an O vacancy with added 2 F near the interface of monoclinic HfO2(001) on amorphous SiO2 (1.5 Å into the monoclinic HfO2 from interface 1) was studied in HISS (remark: one site in one model; shallow levels aren't counted), where its stable charge with the Fermi level at the VBM of monoclinic HfO2 equals 0.00 e and its stable charge with the Fermi level at the CBM of monoclinic HfO2 equals -1 e.